DFT results

an isolated neutral Be–Cd atom pair (lowest electronic state found, classical scattering by the repulsive part of the potential, Be striking Cd at rest, by laboratory energy) was studied in scalar-relativistic r2SCAN (remark: not checked against measurements), where its nuclear stopping cross section (at 108 eV) equals 35.1 eV Å², its nuclear stopping cross section (at 324 eV) equals 58.0 eV Å², its nuclear stopping cross section (at 1080 eV) equals 84.1 eV Å² and its nuclear stopping cross section (at 3241 eV) equals 106 eV Å². Ru(cyclo[CCHCHCHCH])(CH3)(CO)2/Ru(0001) was studied in RPBE//rev-vdW-DF2 (remark: the same calculation in rev-vdW-DF2 missed its lab check), where its formation energy (against Ru(s), CH4(g), H2O(g) and H2(g)) equals 10.17 eV. the gas-phase dissociative electron attachment e⁻ + ZrH2Cl → ZrH2 + Cl⁻ was studied in B2GP-PLYP-D3(BJ)//ωB97X-D3(BJ) (remark: not checked against measurements; a structure keeps a stray imaginary mode), where its thermochemical threshold energy at 0 K equals 1.88 eV. An O atom (bonded to 3 In and 1 Ga; 3.01 Å from the defect) at an O vacancy holding two H (charge +2; as one H on metal and a hydroxyl; the missing O was bonded to 1 In, 1 Ga and 2 Zn; nearest metals Ga at 1.8 Å, In at 2.1 Å, Zn at 2.4 Å, Zn at 2.5 Å and In at 3.5 Å) in InGaZnO4 (amorphous, quench rate = 270 K/ps) was studied in r²SCAN (remark: not checked against measurements; a learned potential made the glass; without the cell's charged background, about 0.2 eV higher per unit of positive charge; with the core hole its sign may differ), where its initial-state O 1s binding-energy shift (relative to its element's mean in the defect-free film) equals 0.47 eV and its initial-state O 1s binding-energy shift (relative to the same atom without the defect) equals 0.26 eV. an isolated pair of neutral Be and Zr atoms (lowest electronic state found, head-on collision, by centre-of-mass energy) was studied in scalar-relativistic LDA (remark: not checked against measurements), where its distance of closest approach (at 1000 eV) equals 0.3486 Å and its distance of closest approach (at 3000 eV) equals 0.2058 Å. A Zn atom (neighbours O at 1.96, 1.98, 2.11 and 2.15 Å; nearest metal Ga at 3.11 Å; 2.25 Å from the defect) at an O vacancy (charge +1; the missing O was bonded to 1 In, 1 Ga and 1 Zn; nearest metals In at 1.9 Å, Zn at 2.3 Å, Ga at 2.6 Å, In at 3.0 Å and In at 3.2 Å) in amorphous In-Ga-Zn oxide (In:Ga:Zn = 2:3:1) was studied in HSE06 on r2SCAN geometries (remark: a learned potential made the glass; this form is never the stable one in HSE06), where its net s spin on the atom (in its PAW sphere) equals 0.002 electrons, its net p spin on the atom (in its PAW sphere) equals 0.002 electrons and its net d spin on the atom (in its PAW sphere) equals 0.003 electrons. the reaction Ir(CH3C(O)CHC(CH2)O)* → Ir* + CH3C(O)CHC(CH2)O* on Si-terminated IrSi(011) (axes b < a < c) was studied in rev-vdW-DF2 (remark: this method missed its lab check; the surface itself rearranges; the barrier may be too low, as DFT didn't follow the whole path; DFT didn't follow the whole path), where its activation barrier from the adsorbed reactant equals 1.05 eV. Within PBEsol, Al randomly substituted for Mo in molybdenum (Mo) in Im-3m (12.0 per 100 lattice sites) is found to have a root-mean-square displacement of the atoms from their lattice sites of 0.05 Å and a largest principal strain against the perfect crystal at equal volume (in any cell, uncertain by up to 2 points) of 0.1 %. Within LDA, Y-doped wurtzite AlN with Y on 16.7% of cation sites, confined to alternate (0001) planes (stress-free, Al40Y8N48 cell) (remark: not checked against measurements) is found to have a lattice constant a of 3.204 Å and a lattice constant c of 5.057 Å. Within PBE0-D3(BJ)//ωB97X-D3(BJ), the gas-phase dissociative ionization e⁻ + TaCl4(OEt) → TaCl4 + OEt⁺ (rearranged) + 2 e⁻ (remark: not checked against measurements) is found to have a thermochemical threshold energy at 0 K of 10.34 eV. the gas-phase dissociative electron attachment e⁻ + AsMe2Ph → AsMe2 + Ph⁻ was studied in PBE0-D3(BJ)//ωB97X-D3(BJ) (remark: not checked against measurements), where its thermochemical threshold energy at 0 K equals 2.22 eV. Within B2GP-PLYP-D3(BJ)//ωB97X-D3(BJ), the gas-phase dissociative electron attachment e⁻ + RuCl(CO)3 → Ru(CO)3⁻ + Cl (remark: not checked against measurements) is found to have a thermochemical threshold energy at 0 K of 1.25 eV. The aluminum-carbon pair (Al_Si–C_Si) in alpha-quartz silicon dioxide (charge +1, spin 1, about C1 symmetry, nucleus: O with 1 Si at 1.60 Å and 1 Al at 1.68 Å, 5.17 Å from the atom with the most spin) was studied in r2SCAN on HSE06 geometries (remark: in a test radical the isotropic part was over 25% off the all-electron value), where its isotropic ¹⁷O hyperfine coupling a equals -5.96 MHz and its axial ¹⁷O hyperfine coupling b (A∥ = a + 2b) equals -9.41 MHz. Nitrogen-site carbon (C_N) in h-boron nitride was studied in DD-RSH-CAM (remark: this method missed its lab check), where its highest stable charge equals 1 e and its lowest stable charge equals -1 e. one adsorbed Ag atom at an A-type step (square, {100}-like step face) on Ag(111) was studied in PBEsol (remark: the same calculation in r2SCAN+rVV10 missed its lab check on metal adatoms), where its adsorption energy at the step's foot, from the free atom (negative if bound) equals -2.854 eV. the reaction Cu(hfac)2* → Cu(CF3C(O)CC(CF3)O)(hfac)* + H* on Al-terminated θ-CuAl2(001) precovered with 2.7 CH3 per nm² (1.83 nm² cell, hfac: hexafluoroacetylacetonate) was studied in optB88-vdW//rev-vdW-DF2 (remark: the same calculation in rev-vdW-DF2 missed its lab check on clean surfaces' barriers; the surface itself rearranges; it may split as it lands; the barrier may be too high, as the path starts above the reactants' lowest state), where its activation barrier from the adsorbed reactant equals 2.49 eV.